Relaxed structures from a DFT study of Al(CH3)3 adsorbed on Al-terminated θ-CuAl2(001) precovered with 2.2 Me-amd per nm²

They can include metastable forms and reference structures, such as a clean host or a free molecule. Learned potentials proposed many of the starting structures, and made any amorphous part.

A slab (Al81C19Cu30H45N8), relaxed in rev-vdW-DF2 with the first 60 atoms held:
183
Lattice="13.5152 0 0 0 13.5152 0 0 0 27.5" pbc="T T F"
Al 2.275 0.068 6
Al 5.474 0.428 6
Al 13.447 2.275 6
Al 3.131 2.635 6
Al 7.681 2.771 6
Al 10.88 3.131 6
Al 5.338 4.978 6
Al 8.537 5.338 6
Al 13.087 5.474 6
Al 2.771 5.834 6
Al 10.744 7.681 6
Al 0.428 8.041 6
Al 4.978 8.177 6
Al 8.177 8.537 6
Al 2.635 10.384 6
Al 5.834 10.744 6
Al 10.384 10.88 6
Al 0.068 11.24 6
Al 8.041 13.087 6
Al 11.24 13.447 6
Cu 0 0 7.218
Cu 9.461 1.352 7.218
Cu 5.406 2.703 7.218
Cu 1.352 4.055 7.218
Cu 10.812 5.406 7.218
Cu 6.758 6.758 7.218
Cu 2.703 8.109 7.218
Cu 12.164 9.461 7.218
Cu 8.109 10.812 7.218
Cu 4.055 12.164 7.218
Al 3.987 0.924 8.435
Al 7.186 1.284 8.435
Al 11.736 1.419 8.435
Al 1.419 1.779 8.435
Al 9.393 3.627 8.435
Al 12.591 3.987 8.435
Al 3.627 4.122 8.435
Al 6.826 4.482 8.435
Al 1.284 6.33 8.435
Al 4.482 6.69 8.435
Al 9.033 6.826 8.435
Al 12.232 7.186 8.435
Al 6.69 9.033 8.435
Al 9.889 9.393 8.435
Al 0.924 9.529 8.435
Al 4.122 9.889 8.435
Al 12.096 11.736 8.435
Al 1.779 12.096 8.435
Al 6.33 12.232 8.435
Al 9.529 12.591 8.435
Cu 0 0 9.653
Cu 9.461 1.352 9.653
Cu 5.406 2.703 9.653
Cu 1.352 4.055 9.653
Cu 10.812 5.406 9.653
Cu 6.758 6.758 9.653
Cu 2.703 8.109 9.653
Cu 12.164 9.461 9.653
Cu 8.109 10.812 9.653
Cu 4.055 12.164 9.653
Al 2.265 0.111 10.742
Al 10.941 3.126 10.748
Al 0.424 7.963 10.742
Al 3.119 2.649 10.822
Al 7.676 2.801 10.781
Al 5.294 4.978 10.762
Al 8.562 5.355 10.841
Al 13.094 5.425 10.85
Al 10.739 7.664 10.841
Al 5.018 8.188 10.758
Al 8.197 8.536 10.824
Al 2.625 10.373 10.809
Al 5.847 10.731 10.756
Al 0.066 11.236 10.8
Al 11.233 13.418 10.812
Al 5.476 0.404 10.929
Al 13.47 2.282 10.851
Al 2.768 5.816 10.851
Al 10.376 10.869 10.854
Al 8.009 13.07 10.878
Cu 9.448 1.334 12.093
Cu 1.369 4.061 12.15
Cu 6.813 6.753 12.091
Cu 2.741 8.072 12.112
Cu 12.179 9.439 12.138
Cu 4.023 12.126 12.084
Cu 13.474 0.005 12.165
Cu 5.344 2.661 12.164
Cu 10.865 5.418 12.224
Cu 8.079 10.793 12.198
Al 4.434 9.743 12.926
Al 3.623 0.955 12.969
Al 11.732 1.647 12.963
Al 9.313 3.634 12.95
Al 6.788 4.451 13.048
Al 4.535 6.553 12.957
Al 12.597 7.11 13.001
Al 9.87 9.175 13.014
Al 0.989 9.531 12.988
Al 1.763 12.046 13.001
Al 9.715 12.545 13.016
Al 7.212 1.268 13.098
Al 6.189 12.076 13.22
Al 3.577 4.03 13.312
Al 12.302 11.611 13.33
Al 1.13 1.902 13.391
Al 12.722 4.112 13.414
Al 1.624 6.216 13.427
Al 8.969 6.674 13.375
Al 6.985 8.835 13.429
N 7.207 0.97 15.043
H 4.252 11.205 15.148
N 5.752 12.671 15.069
H 8.934 2.131 15.247
N 0.768 2.056 15.299
H 4.609 2.41 15.317
N 3.444 4.14 15.272
N 13.123 4.09 15.344
N 2.262 6.162 15.296
N 8.544 6.524 15.286
H 1.561 8.136 15.318
N 7.187 8.433 15.339
H 0.093 11.225 15.32
H 1.328 0.043 15.37
H 9.88 4.923 15.402
H 12.02 5.857 15.524
Al 10.798 12.293 15.503
H 12.316 10.026 15.593
H 6.441 10.348 15.632
C 12.552 11.101 15.609
C 6.35 0.177 15.695
H 11.773 1.238 15.839
C 8.03 1.89 15.828
C 4.614 12.045 15.755
C 2.965 5.207 15.928
C 7.744 7.374 15.943
H 3.77 12.749 15.862
H 7.5 2.839 16.027
C 0.249 3.094 15.973
C 4.248 3.176 16.02
C 2.029 7.422 16.012
H 9.342 10.18 16.045
C 1.223 0.893 16.064
C 9.178 5.458 16.057
C 12.587 5.172 16.169
C 6.489 9.402 16.183
C 11.253 0.48 16.447
H 8.452 4.714 16.427
H 2.969 7.88 16.366
H 5.45 9.093 16.409
H 2.211 1.05 16.532
H 5.132 3.641 16.494
C 9.473 11.182 16.487
H 8.481 11.664 16.5
H 13.384 5.765 16.645
H 12.537 11.434 16.667
H 4.886 11.656 16.75
H 0.5 0.595 16.838
H 8.357 1.445 16.778
H 3.665 2.662 16.805
H 10.355 0.957 16.866
H 9.747 5.851 16.917
H 1.343 7.314 16.87
H 11.909 4.799 16.955
H 7.027 9.606 17.121
C 6.031 0.432 17.152
H 11.905 0.228 17.305
H 4.949 0.371 17.321
C 3.316 5.389 17.386
C 7.465 7.137 17.411
H 6.372 1.415 17.485
C 0.357 3.124 17.48
H 4.309 5.867 17.471
H 9.798 11.053 17.537
H 7.489 6.069 17.652
H 6.484 7.531 17.697
H 1.194 2.514 17.838
H 0.495 4.147 17.848
H 6.504 13.18 17.788
H 12.949 2.728 17.936
H 3.371 4.429 17.912
H 2.596 6.027 17.909
H 8.221 7.636 18.041

A slab (Al81C19Cu30H45N8), relaxed in rev-vdW-DF2 with the first 60 atoms held:
183
Lattice="13.5152 0 0 0 13.5152 0 0 0 27.5" pbc="T T F"
Al 2.275 0.068 6
Al 5.474 0.428 6
Al 13.447 2.275 6
Al 3.131 2.635 6
Al 7.681 2.771 6
Al 10.88 3.131 6
Al 5.338 4.978 6
Al 8.537 5.338 6
Al 13.087 5.474 6
Al 2.771 5.834 6
Al 10.744 7.681 6
Al 0.428 8.041 6
Al 4.978 8.177 6
Al 8.177 8.537 6
Al 2.635 10.384 6
Al 5.834 10.744 6
Al 10.384 10.88 6
Al 0.068 11.24 6
Al 8.041 13.087 6
Al 11.24 13.447 6
Cu 0 0 7.218
Cu 9.461 1.352 7.218
Cu 5.406 2.703 7.218
Cu 1.352 4.055 7.218
Cu 10.812 5.406 7.218
Cu 6.758 6.758 7.218
Cu 2.703 8.109 7.218
Cu 12.164 9.461 7.218
Cu 8.109 10.812 7.218
Cu 4.055 12.164 7.218
Al 3.987 0.924 8.435
Al 7.186 1.284 8.435
Al 11.736 1.419 8.435
Al 1.419 1.779 8.435
Al 9.393 3.627 8.435
Al 12.591 3.987 8.435
Al 3.627 4.122 8.435
Al 6.826 4.482 8.435
Al 1.284 6.33 8.435
Al 4.482 6.69 8.435
Al 9.033 6.826 8.435
Al 12.232 7.186 8.435
Al 6.69 9.033 8.435
Al 9.889 9.393 8.435
Al 0.924 9.529 8.435
Al 4.122 9.889 8.435
Al 12.096 11.736 8.435
Al 1.779 12.096 8.435
Al 6.33 12.232 8.435
Al 9.529 12.591 8.435
Cu 0 0 9.653
Cu 9.461 1.352 9.653
Cu 5.406 2.703 9.653
Cu 1.352 4.055 9.653
Cu 10.812 5.406 9.653
Cu 6.758 6.758 9.653
Cu 2.703 8.109 9.653
Cu 12.164 9.461 9.653
Cu 8.109 10.812 9.653
Cu 4.055 12.164 9.653
Al 2.311 0.107 10.749
Al 11.204 13.39 10.735
Al 5.474 0.419 10.832
Al 3.143 2.639 10.779
Al 7.705 2.806 10.76
Al 5.318 4.996 10.832
Al 8.573 5.35 10.843
Al 13.106 5.462 10.803
Al 10.758 7.691 10.836
Al 0.431 8.002 10.766
Al 4.982 8.176 10.825
Al 8.22 8.535 10.757
Al 2.61 10.396 10.825
Al 5.835 10.753 10.835
Al 10.353 10.861 10.849
Al 0.067 11.234 10.812
Al 8.013 13.092 10.793
Al 13.419 2.314 10.862
Al 10.872 3.161 10.859
Al 2.756 5.841 10.851
Cu 0.037 0.03 12.092
Cu 9.447 1.363 12.137
Cu 5.419 2.692 12.121
Cu 6.758 6.712 12.147
Cu 2.696 8.105 12.147
Cu 8.071 10.882 12.146
Cu 4.068 12.173 12.125
Cu 1.327 4.056 12.188
Cu 10.859 5.457 12.162
Cu 12.11 9.449 12.171
Al 11.735 1.417 12.941
Al 11.959 11.834 12.94
Al 7.161 1.157 12.951
Al 1.766 1.664 12.967
Al 3.691 4.222 12.972
Al 7.119 4.35 12.989
Al 9.13 7.145 13.014
Al 12.596 7.101 13.004
Al 6.7 9.018 13.002
Al 4.205 9.859 13.029
Al 1.791 12.108 13.047
Al 0.896 9.576 13.067
Al 12.596 4.035 13.269
Al 4.525 6.78 13.296
Al 9.387 12.64 13.309
Al 4.284 0.797 13.41
Al 9.687 3.654 13.43
Al 9.878 9.738 13.428
Al 6.243 12.141 13.354
Al 1.658 6.271 13.496
H 1.048 3.401 15.201
N 12.474 3.588 15.196
N 4.436 6.884 15.241
H 6.525 6.974 15.205
N 4.865 0.72 15.282
H 9.167 1.038 15.256
H 4.345 2.747 15.323
N 9.91 10.199 15.334
N 5.952 12.168 15.294
N 9.344 12.473 15.256
N 10.146 3.729 15.353
N 2.151 6.363 15.402
H 7.031 10.38 15.438
H 10.677 8.258 15.52
H 13.111 0.016 15.582
H 8.188 4.392 15.65
Al 0.855 11.238 15.594
H 0.183 5.717 15.719
H 13.23 8.789 15.739
H 11.893 12.257 15.732
H 0.199 1.946 15.77
C 0.189 3.05 15.79
C 11.343 3.498 15.912
C 5.713 7.043 15.944
C 9.633 11.36 15.949
C 5.405 13.203 15.948
C 9.201 0.217 15.988
C 4.511 1.925 16.038
C 3.327 6.686 15.968
C 12.913 12.542 16.025
C 6.418 11.028 16.081
H 3.436 11.269 16.088
C 9.001 3.95 16.244
H 1.443 8.803 16.167
C 10.307 9.062 16.173
C 0.505 9.378 16.227
C 1.038 6.066 16.313
H 2.768 12.911 16.264
H 5.801 8.024 16.443
C 2.559 11.843 16.431
H 5.57 10.422 16.454
H 8.264 0.257 16.572
H 3.577 1.798 16.618
H 10.056 0.405 16.66
H 5.318 2.243 16.719
H 8.607 3.014 16.683
H 5.877 6.249 16.693
H 9.454 8.646 16.741
H 0.336 3.375 16.829
H 0.7 6.957 16.863
H 11.115 9.323 16.874
H 7.036 11.33 16.94
H 1.305 5.279 17.036
H 9.246 4.65 17.06
H 12.929 12.654 17.129
H 0.24 9.475 17.299
H 11.987 2.108 17.417
C 11.438 3.061 17.357
C 3.402 6.799 17.473
C 9.685 11.408 17.459
H 2.455 11.684 17.522
C 5.42 13.216 17.46
H 6.404 0.022 17.843
H 10.455 2.914 17.811
H 4.241 7.427 17.789
H 10.731 11.498 17.798
H 4.661 0.377 17.863
H 3.534 5.804 17.932
H 2.481 7.23 17.88
H 9.275 10.489 17.895
H 5.215 12.216 17.857
H 9.129 12.258 17.863
H 11.993 3.794 17.964

A slab (Al81C19Cu30H45N8), relaxed in rev-vdW-DF2 with the first 60 atoms held:
183
Lattice="13.5152 0 0 0 13.5152 0 0 0 27.5" pbc="T T F"
Al 2.275 0.068 6
Al 5.474 0.428 6
Al 13.447 2.275 6
Al 3.131 2.635 6
Al 7.681 2.771 6
Al 10.88 3.131 6
Al 5.338 4.978 6
Al 8.537 5.338 6
Al 13.087 5.474 6
Al 2.771 5.834 6
Al 10.744 7.681 6
Al 0.428 8.041 6
Al 4.978 8.177 6
Al 8.177 8.537 6
Al 2.635 10.384 6
Al 5.834 10.744 6
Al 10.384 10.88 6
Al 0.068 11.24 6
Al 8.041 13.087 6
Al 11.24 13.447 6
Cu 0 0 7.218
Cu 9.461 1.352 7.218
Cu 5.406 2.703 7.218
Cu 1.352 4.055 7.218
Cu 10.812 5.406 7.218
Cu 6.758 6.758 7.218
Cu 2.703 8.109 7.218
Cu 12.164 9.461 7.218
Cu 8.109 10.812 7.218
Cu 4.055 12.164 7.218
Al 3.987 0.924 8.435
Al 7.186 1.284 8.435
Al 11.736 1.419 8.435
Al 1.419 1.779 8.435
Al 9.393 3.627 8.435
Al 12.591 3.987 8.435
Al 3.627 4.122 8.435
Al 6.826 4.482 8.435
Al 1.284 6.33 8.435
Al 4.482 6.69 8.435
Al 9.033 6.826 8.435
Al 12.232 7.186 8.435
Al 6.69 9.033 8.435
Al 9.889 9.393 8.435
Al 0.924 9.529 8.435
Al 4.122 9.889 8.435
Al 12.096 11.736 8.435
Al 1.779 12.096 8.435
Al 6.33 12.232 8.435
Al 9.529 12.591 8.435
Cu 0 0 9.653
Cu 9.461 1.352 9.653
Cu 5.406 2.703 9.653
Cu 1.352 4.055 9.653
Cu 10.812 5.406 9.653
Cu 6.758 6.758 9.653
Cu 2.703 8.109 9.653
Cu 12.164 9.461 9.653
Cu 8.109 10.812 9.653
Cu 4.055 12.164 9.653
Al 0.441 7.983 10.744
Al 10.423 10.952 10.74
Al 2.256 0.062 10.818
Al 5.507 0.413 10.781
Al 13.397 2.274 10.776
Al 3.104 2.643 10.832
Al 7.687 2.794 10.818
Al 10.883 3.117 10.796
Al 5.282 4.995 10.759
Al 13.081 5.452 10.823
Al 5.007 8.181 10.799
Al 2.626 10.385 10.802
Al 5.842 10.719 10.791
Al 0.08 11.244 10.812
Al 8.55 5.35 10.862
Al 2.751 5.813 10.852
Al 10.725 7.676 10.864
Al 8.186 8.548 10.859
Al 8.069 13.087 10.871
Al 11.24 13.455 10.882
Cu 5.333 2.741 12.149
Cu 1.314 4.061 12.127
Cu 6.806 6.774 12.131
Cu 2.746 8.058 12.122
Cu 12.229 9.436 12.084
Cu 3.999 12.124 12.142
Cu 13.474 13.481 12.142
Cu 9.466 1.316 12.16
Cu 10.803 5.435 12.187
Cu 8.111 10.851 12.154
Al 1.03 9.591 12.928
Al 3.869 0.931 12.961
Al 1.368 1.767 13.036
Al 12.494 3.722 13.024
Al 4.501 6.507 12.995
Al 12.571 7.1 12.982
Al 9.963 9.475 12.951
Al 4.377 9.79 12.987
Al 6.306 12.303 13.045
Al 7.133 1.276 13.079
Al 9.354 3.612 13.084
Al 6.809 4.485 13.051
Al 9.049 6.912 13.243
Al 9.706 12.515 13.216
Al 1.773 12.187 13.298
Al 11.636 1.186 13.41
Al 3.493 4.012 13.381
Al 1.552 6.205 13.4
Al 6.897 8.93 13.393
Al 12.428 11.575 13.375
H 10.963 6.29 15.125
N 9.092 7.231 15.185
H 8.278 11.152 15.18
N 9.652 12.72 15.173
N 11.468 0.677 15.292
N 3.061 3.964 15.301
N 1.996 6.045 15.298
N 7.237 8.658 15.316
H 11.299 10.011 15.272
N 12.978 11.26 15.26
N 1.614 12.192 15.251
H 3.603 12.838 15.313
H 4.046 2.128 15.434
H 1.528 8.082 15.373
H 13.375 1.514 15.497
Al 7.764 3.565 15.585
H 5.635 9.978 15.575
H 6.043 1.448 15.782
H 10.459 4.027 15.827
H 7.743 0.935 15.87
H 6.701 6.01 15.891
C 10.314 6.783 15.865
C 8.214 7.949 15.901
C 0.58 11.64 15.903
C 8.715 11.861 15.897
C 10.505 13.471 15.887
C 2.474 4.977 15.954
C 12.061 10.373 15.981
C 2.817 12.528 16.017
C 12.522 1.243 16.14
C 7.048 1.755 16.104
C 3.486 2.808 16.089
H 5.468 4.757 16.068
C 1.636 7.237 16.072
C 6.28 9.338 16.195
C 6.523 4.995 16.274
H 10.876 7.63 16.293
C 9.626 3.546 16.357
H 12.577 9.485 16.387
H 7.887 12.431 16.354
H 2.624 2.241 16.485
H 9.888 2.484 16.467
H 0.672 7.126 16.603
H 3.209 11.666 16.586
H 12.197 2.162 16.659
H 10.113 6.048 16.656
H 5.622 8.62 16.718
H 9.214 11.272 16.688
H 2.647 13.365 16.717
H 2.42 7.509 16.799
H 11.528 10.877 16.805
H 12.887 0.513 16.882
H 4.15 3.083 16.925
H 6.773 9.978 16.945
H 7.02 1.843 17.212
H 9.578 3.982 17.374
H 6.656 5.016 17.375
C 8.337 7.993 17.406
C 0.713 11.362 17.382
C 10.374 13.494 17.394
C 2.37 4.909 17.459
H 1.228 10.397 17.544
H 8.758 8.96 17.733
H 9.316 13.472 17.683
H 10.824 0.879 17.822
H 2.036 3.911 17.775
H 8.976 7.195 17.792
H 3.356 5.082 17.922
H 1.666 5.644 17.858
H 7.349 7.892 17.873
H 13.254 11.302 17.878
H 1.308 12.134 17.884
H 10.86 12.619 17.859

A slab (Al81C19Cu30H45N8), relaxed in rev-vdW-DF2 with the first 60 atoms held:
183
Lattice="13.5152 0 0 0 13.5152 0 0 0 27.5" pbc="T T F"
Al 2.275 0.068 6
Al 5.474 0.428 6
Al 13.447 2.275 6
Al 3.131 2.635 6
Al 7.681 2.771 6
Al 10.88 3.131 6
Al 5.338 4.978 6
Al 8.537 5.338 6
Al 13.087 5.474 6
Al 2.771 5.834 6
Al 10.744 7.681 6
Al 0.428 8.041 6
Al 4.978 8.177 6
Al 8.177 8.537 6
Al 2.635 10.384 6
Al 5.834 10.744 6
Al 10.384 10.88 6
Al 0.068 11.24 6
Al 8.041 13.087 6
Al 11.24 13.447 6
Cu 0 0 7.218
Cu 9.461 1.352 7.218
Cu 5.406 2.703 7.218
Cu 1.352 4.055 7.218
Cu 10.812 5.406 7.218
Cu 6.758 6.758 7.218
Cu 2.703 8.109 7.218
Cu 12.164 9.461 7.218
Cu 8.109 10.812 7.218
Cu 4.055 12.164 7.218
Al 3.987 0.924 8.435
Al 7.186 1.284 8.435
Al 11.736 1.419 8.435
Al 1.419 1.779 8.435
Al 9.393 3.627 8.435
Al 12.591 3.987 8.435
Al 3.627 4.122 8.435
Al 6.826 4.482 8.435
Al 1.284 6.33 8.435
Al 4.482 6.69 8.435
Al 9.033 6.826 8.435
Al 12.232 7.186 8.435
Al 6.69 9.033 8.435
Al 9.889 9.393 8.435
Al 0.924 9.529 8.435
Al 4.122 9.889 8.435
Al 12.096 11.736 8.435
Al 1.779 12.096 8.435
Al 6.33 12.232 8.435
Al 9.529 12.591 8.435
Cu 0 0 9.653
Cu 9.461 1.352 9.653
Cu 5.406 2.703 9.653
Cu 1.352 4.055 9.653
Cu 10.812 5.406 9.653
Cu 6.758 6.758 9.653
Cu 2.703 8.109 9.653
Cu 12.164 9.461 9.653
Cu 8.109 10.812 9.653
Cu 4.055 12.164 9.653
Al 2.295 0.081 10.826
Al 5.504 0.454 10.794
Al 13.385 2.295 10.763
Al 5.355 4.972 10.83
Al 13.091 5.495 10.776
Al 2.798 5.822 10.816
Al 10.713 7.651 10.813
Al 0.435 8.005 10.79
Al 4.972 8.207 10.794
Al 8.166 8.528 10.812
Al 5.823 10.751 10.821
Al 10.377 10.859 10.832
Al 0.136 11.215 10.755
Al 8.017 13.115 10.777
Al 11.234 13.406 10.82
Al 3.159 2.676 10.863
Al 7.681 2.793 10.9
Al 10.825 3.145 10.857
Al 8.51 5.313 10.862
Al 2.673 10.39 10.862
Cu 9.464 1.345 12.134
Cu 1.353 4.082 12.09
Cu 6.743 6.795 12.103
Cu 2.709 8.112 12.147
Cu 12.139 9.398 12.1
Cu 8.082 10.812 12.116
Cu 4.085 12.174 12.132
Cu 10.754 5.389 12.168
Cu 0.039 13.44 12.15
Cu 5.424 2.813 12.282
Al 3.956 0.959 13.023
Al 11.803 1.476 13.03
Al 1.443 1.764 12.978
Al 12.608 3.966 13.036
Al 4.432 6.518 12.979
Al 12.438 7.08 12.992
Al 6.437 9.124 13.018
Al 9.799 9.179 12.976
Al 0.917 9.649 12.953
Al 6.431 12.503 13.007
Al 12.092 11.667 13.05
Al 9.557 12.555 13.057
Al 9.415 3.564 13.301
Al 1.471 6.242 13.329
Al 8.924 6.676 13.328
Al 1.889 12.148 13.329
Al 7.328 1.521 13.426
Al 3.432 4.036 13.441
Al 6.814 4.662 13.35
Al 3.919 10.009 13.387
N 9.494 3.251 15.24
N 7.621 1.843 15.337
N 2.772 3.954 15.32
H 10.992 4.71 15.306
N 6.807 5.143 15.272
N 1.731 6.049 15.256
N 8.682 6.535 15.255
N 3.546 10.205 15.297
N 2.152 12.089 15.272
H 0.765 0.131 15.355
H 1.274 8.088 15.4
H 4.472 8.331 15.447
H 5.399 3.644 15.519
H 10.579 7.397 15.453
H 5.812 0.816 15.566
H 3.693 2.089 15.553
Al 10.831 11.902 15.65
H 8.647 10.399 15.715
H 11.844 9.469 15.76
H 13.194 10.615 15.799
C 8.63 2.501 15.937
C 2.075 4.935 15.916
C 7.633 5.997 15.889
C 2.871 11.173 15.937
H 8.194 12.092 15.92
H 12.287 0.572 16.039
H 10.561 0.945 15.97
C 10.538 3.966 15.977
C 1.187 7.179 16.017
C 9.657 7.292 16.047
C 3.069 2.779 16.136
C 5.778 4.507 16.081
C 4.214 9.177 16.104
C 12.155 10.459 16.133
C 1.342 13.024 16.054
C 6.654 1.148 16.193
C 8.969 11.35 16.17
C 11.291 0.207 16.334
H 11.339 3.283 16.315
H 4.92 5.176 16.279
H 0.115 7.058 16.259
H 9.315 8.313 16.29
H 2.155 2.228 16.409
H 5.16 9.54 16.547
H 1.959 0.184 16.668
H 7.079 0.242 16.66
H 0.622 12.508 16.71
H 10.139 4.511 16.848
H 1.748 7.358 16.948
H 3.566 8.79 16.907
H 6.252 1.798 16.988
H 6.168 4.132 17.043
H 9.922 6.773 16.983
H 3.61 3.034 17.066
H 12.162 10.418 17.241
C 7.358 6.385 17.325
H 8.963 11.219 17.271
H 11.252 0.217 17.441
C 8.771 2.391 17.439
C 1.659 4.76 17.359
C 2.892 11.209 17.447
H 1.247 3.753 17.515
H 6.278 6.413 17.519
H 7.771 7.374 17.549
H 0.897 5.484 17.656
H 8.48 1.392 17.784
H 9.799 2.568 17.763
H 3.833 10.813 17.844
H 2.761 12.227 17.827
H 8.118 3.121 17.948
H 2.067 10.599 17.856
H 2.519 4.863 18.043
H 7.802 5.669 18.037

A slab (Al81C19Cu30H45N8), relaxed in rev-vdW-DF2 with the first 60 atoms held:
183
Lattice="13.5152 0 0 0 13.5152 0 0 0 27.5" pbc="T T F"
Al 2.275 0.068 6
Al 5.474 0.428 6
Al 13.447 2.275 6
Al 3.131 2.635 6
Al 7.681 2.771 6
Al 10.88 3.131 6
Al 5.338 4.978 6
Al 8.537 5.338 6
Al 13.087 5.474 6
Al 2.771 5.834 6
Al 10.744 7.681 6
Al 0.428 8.041 6
Al 4.978 8.177 6
Al 8.177 8.537 6
Al 2.635 10.384 6
Al 5.834 10.744 6
Al 10.384 10.88 6
Al 0.068 11.24 6
Al 8.041 13.087 6
Al 11.24 13.447 6
Cu 0 0 7.218
Cu 9.461 1.352 7.218
Cu 5.406 2.703 7.218
Cu 1.352 4.055 7.218
Cu 10.812 5.406 7.218
Cu 6.758 6.758 7.218
Cu 2.703 8.109 7.218
Cu 12.164 9.461 7.218
Cu 8.109 10.812 7.218
Cu 4.055 12.164 7.218
Al 3.987 0.924 8.435
Al 7.186 1.284 8.435
Al 11.736 1.419 8.435
Al 1.419 1.779 8.435
Al 9.393 3.627 8.435
Al 12.591 3.987 8.435
Al 3.627 4.122 8.435
Al 6.826 4.482 8.435
Al 1.284 6.33 8.435
Al 4.482 6.69 8.435
Al 9.033 6.826 8.435
Al 12.232 7.186 8.435
Al 6.69 9.033 8.435
Al 9.889 9.393 8.435
Al 0.924 9.529 8.435
Al 4.122 9.889 8.435
Al 12.096 11.736 8.435
Al 1.779 12.096 8.435
Al 6.33 12.232 8.435
Al 9.529 12.591 8.435
Cu 0 0 9.653
Cu 9.461 1.352 9.653
Cu 5.406 2.703 9.653
Cu 1.352 4.055 9.653
Cu 10.812 5.406 9.653
Cu 6.758 6.758 9.653
Cu 2.703 8.109 9.653
Cu 12.164 9.461 9.653
Cu 8.109 10.812 9.653
Cu 4.055 12.164 9.653
Al 2.282 0.129 10.737
Al 10.938 3.126 10.749
Al 5.455 0.43 10.83
Al 13.466 2.292 10.849
Al 3.122 2.669 10.834
Al 7.652 2.788 10.848
Al 5.285 4.991 10.772
Al 8.542 5.332 10.818
Al 13.112 5.448 10.827
Al 10.732 7.686 10.827
Al 0.439 7.994 10.773
Al 5.003 8.222 10.839
Al 8.171 8.557 10.835
Al 0.113 11.214 10.775
Al 7.982 13.092 10.767
Al 11.213 13.395 10.77
Al 2.753 5.837 10.872
Al 2.696 10.357 10.881
Al 5.832 10.739 10.862
Al 10.361 10.844 10.855
Cu 13.503 0.024 12.089
Cu 9.412 1.368 12.088
Cu 6.784 6.789 12.131
Cu 8.087 10.833 12.126
Cu 4.063 12.174 12.102
Cu 5.352 2.707 12.175
Cu 1.359 4.04 12.151
Cu 10.904 5.385 12.162
Cu 2.755 8.123 12.214
Cu 12.106 9.432 12.171
Al 11.703 1.553 12.922
Al 3.664 0.962 12.967
Al 7.108 1.079 12.995
Al 9.378 3.649 13.025
Al 4.506 6.517 13.004
Al 9.132 6.947 12.966
Al 12.589 7.097 12.998
Al 0.908 9.592 13.02
Al 12.033 11.78 13.013
Al 1.745 12.08 12.99
Al 9.531 12.626 13.05
Al 6.813 4.493 13.099
Al 9.845 9.508 13.327
Al 4.286 9.936 13.259
Al 6.252 12.086 13.321
Al 1.146 1.842 13.387
Al 3.557 3.993 13.363
Al 12.696 4.046 13.368
Al 6.938 9.002 13.369
Al 1.613 6.167 13.464
N 4.074 10.489 15.151
N 5.938 11.893 15.234
N 0.525 1.783 15.252
N 12.904 3.823 15.322
N 3.195 3.88 15.279
N 7.389 8.941 15.282
H 2.663 8.986 15.295
N 9.614 9.689 15.255
H 1.551 13.476 15.347
H 4.519 2.262 15.376
N 1.959 5.869 15.38
H 5.583 7.888 15.426
H 11.677 10.018 15.356
H 10.132 6.387 15.519
Al 8.353 4.329 15.622
H 12.213 5.776 15.577
H 1.025 7.728 15.594
H 7.857 12.664 15.557
H 10.329 2.468 15.695
C 4.855 11.356 15.809
C 0.791 0.51 15.925
H 8.723 1.761 15.914
C 13.313 2.697 15.917
H 8.485 6.872 15.935
C 8.495 9.365 15.919
C 3.024 9.821 15.906
C 3.742 2.728 16
C 2.527 4.807 15.977
C 10.811 10.014 16.035
H 13.406 13.384 15.976
C 9.339 2.648 16.143
C 12.253 4.838 16.149
H 5.748 4.862 16.101
C 9.229 6.076 16.063
C 6.328 8.342 16.1
H 2.153 10.472 16.114
C 6.896 12.597 16.09
H 2.964 1.969 16.192
C 1.422 6.929 16.238
H 6.588 0.118 16.322
H 11.221 4.561 16.408
H 10.751 11.016 16.498
C 6.596 4.355 16.588
H 5.796 9.082 16.72
H 6.288 3.332 16.848
H 6.711 7.541 16.753
H 11.009 9.266 16.822
H 1.187 0.642 16.946
H 4.217 3.012 16.948
H 0.582 6.595 16.865
H 2.194 7.361 16.894
H 3.394 9.408 16.862
H 7.075 12.058 17.035
H 12.809 5.035 17.078
H 9.486 6.041 17.143
H 9.468 2.686 17.244
C 4.491 11.749 17.224
C 12.899 2.383 17.337
H 3.4 11.784 17.342
H 12.386 1.409 17.358
C 8.495 9.443 17.428
C 2.451 4.658 17.479
H 6.801 4.891 17.536
H 4.896 12.736 17.474
H 12.21 3.124 17.748
H 2.249 3.615 17.754
H 7.483 9.574 17.825
H 9.115 10.276 17.781
H 3.418 4.933 17.936
H 1.676 5.285 17.926
H 8.906 8.512 17.855
H 0.254 2.305 18.007
H 4.877 11.03 17.967
